transition-state theory on PBEsol with r2SCAN+rVV10's prefactor predicts that a single Ir adatom at a B step (with a triangular microfacet), with In in every second site of its edge, of Ir(111) (remark: the same calculation in r2SCAN+rVV10 missed its lab check on barriers; the adatom is metastable, as it's lower once it enters or rearranges the surface; the added element's arrangement is assumed) has a per-path rate constant for adatom hopping on the terrace at 25 °C of 930000 s⁻¹, a per-path rate constant for adatom hopping on the terrace at 100 °C of 1.8e+07 s⁻¹, a per-path rate constant for adatom hopping on the terrace at 250 °C of 5e+08 s⁻¹ and a per-path rate constant for adatom hopping on the terrace at 400 °C of 3.2e+09 s⁻¹.

transition-state theory on PBEsol gives isolated Co(ads) at step B (triangular microfacet) of Pt(111) (remark: the same calculation in r2SCAN+rVV10 missed its lab check on barriers) a per-path rate constant for adatom hopping on the terrace at 25 °C of 1.6e+08 s⁻¹, a per-path rate constant for adatom hopping on the terrace at 100 °C of 1.2e+09 s⁻¹, a per-path rate constant for adatom hopping on the terrace at 250 °C of 1.1e+10 s⁻¹ and a per-path rate constant for adatom hopping on the terrace at 400 °C of 4e+10 s⁻¹.

transition-state theory on r2SCAN+rVV10 with PBEsol's prefactor predicts that a single Ru adatom at a B step of stepped Ru(0001) (triangular microfacet, every third step-edge site being Ti) (remark: this method missed its lab check on barriers; the adatom is metastable, as it's lower once it enters or rearranges the surface; the program warned about an electronic state; functionals disagree on its spin; the slab's magnetism may be an artefact; the added element's arrangement is assumed) has a per-path rate constant for adatom hopping on the terrace at 25 °C of 230 s⁻¹, a per-path rate constant for adatom hopping on the terrace at 100 °C of 26000 s⁻¹, a per-path rate constant for adatom hopping on the terrace at 250 °C of 5.7e+06 s⁻¹ and a per-path rate constant for adatom hopping on the terrace at 400 °C of 1.1e+08 s⁻¹.

transition-state theory on r2SCAN+rVV10 gives isolated Ru(ads) at step B (triangular microfacet) of Cu(111) (remark: this method missed its lab check on barriers; the adatom is metastable, as it's lower once it enters or rearranges the surface; only a scale, as the barrier is under 3 kT) a per-path rate constant for adatom hopping on the terrace at 25 °C of 8.9e+11 s⁻¹, a per-path rate constant for adatom hopping on the terrace at 100 °C of 9.7e+11 s⁻¹, a per-path rate constant for adatom hopping on the terrace at 250 °C of 1.1e+12 s⁻¹ and a per-path rate constant for adatom hopping on the terrace at 400 °C of 1.1e+12 s⁻¹.

transition-state theory on r2SCAN+rVV10 with RPBE's prefactor gives an isolated Ni adatom at the A step of stepped Co(0001) (square microfacet) (remark: this method missed its lab check on barriers; only a scale, as the barrier is under 3 kT) a per-path rate constant for adatom hopping on the terrace at 100 °C of 1.7e+11 s⁻¹, a per-path rate constant for adatom hopping on the terrace at 250 °C of 3.8e+11 s⁻¹ and a per-path rate constant for adatom hopping on the terrace at 400 °C of 5.8e+11 s⁻¹.

transition-state theory on PBEsol with r2SCAN+rVV10's prefactor predicts that a single Ta adatom at a densely packed step edge of W(110) (remark: the same calculation in r2SCAN+rVV10 missed its lab check on barriers) has a per-path rate constant for adatom hopping on the terrace at 25 °C of 0.085 s⁻¹, a per-path rate constant for adatom hopping on the terrace at 100 °C of 39 s⁻¹, a per-path rate constant for adatom hopping on the terrace at 250 °C of 42000 s⁻¹ and a per-path rate constant for adatom hopping on the terrace at 400 °C of 2e+06 s⁻¹.

transition-state theory on PBEsol predicts that Rh/Rh(111), single adatom at a B-type step with alternating Rh and Ag edge atoms (remark: the same calculation in r2SCAN+rVV10 missed its lab check on barriers; the adatom is metastable, as it's lower once it enters or rearranges the surface; the added element's arrangement is assumed) has a per-path rate constant for adatom hopping on the terrace at 25 °C of 1.7e+08 s⁻¹, a per-path rate constant for adatom hopping on the terrace at 100 °C of 1.1e+09 s⁻¹, a per-path rate constant for adatom hopping on the terrace at 250 °C of 9.8e+09 s⁻¹ and a per-path rate constant for adatom hopping on the terrace at 400 °C of 3.2e+10 s⁻¹.

transition-state theory on r2SCAN+rVV10 gives a single Au adatom at a B-type step on Au(111) (remark: this method missed its lab check on barriers; only a scale, as the barrier is under 3 kT) a per-path rate constant for adatom hopping on the terrace at 250 °C of 1.5e+11 s⁻¹ and a per-path rate constant for adatom hopping on the terrace at 400 °C of 2.4e+11 s⁻¹.

transition-state theory on r2SCAN+rVV10 predicts that a single Ru adatom at a close-packed step of Mo(110) (remark: this method missed its lab check on barriers; the slab's magnetism may be an artefact) has a per-path rate constant for adatom hopping on the terrace at 25 °C of 0.088 s⁻¹, a per-path rate constant for adatom hopping on the terrace at 100 °C of 43 s⁻¹, a per-path rate constant for adatom hopping on the terrace at 250 °C of 49000 s⁻¹ and a per-path rate constant for adatom hopping on the terrace at 400 °C of 2.4e+06 s⁻¹.

transition-state theory on r2SCAN+rVV10 gives one adsorbed Al atom at an A-type step (square microfacet) of Al(111) with an alternating Al–Si step edge (remark: this method missed its lab check on barriers; the adatom is metastable, as it's lower once it enters or rearranges the surface; the added element's arrangement is assumed; only a scale, as the barrier is under 3 kT) a per-path rate constant for adatom hopping on the terrace at 25 °C of 4.7e+11 s⁻¹, a per-path rate constant for adatom hopping on the terrace at 100 °C of 7e+11 s⁻¹, a per-path rate constant for adatom hopping on the terrace at 250 °C of 1.1e+12 s⁻¹ and a per-path rate constant for adatom hopping on the terrace at 400 °C of 1.4e+12 s⁻¹.

transition-state theory on RPBE with r2SCAN+rVV10's prefactor predicts that a single Ru adatom at an A step (with a square microfacet) of Ag(111) (remark: the same calculation in r2SCAN+rVV10 missed its lab check on barriers; the adatom is metastable, as it's lower once it enters or rearranges the surface; only a scale, as the barrier is under 3 kT) has a per-path rate constant for adatom hopping on the terrace at 25 °C of 8.6e+10 s⁻¹, a per-path rate constant for adatom hopping on the terrace at 100 °C of 1.4e+11 s⁻¹, a per-path rate constant for adatom hopping on the terrace at 250 °C of 2.5e+11 s⁻¹ and a per-path rate constant for adatom hopping on the terrace at 400 °C of 3.4e+11 s⁻¹.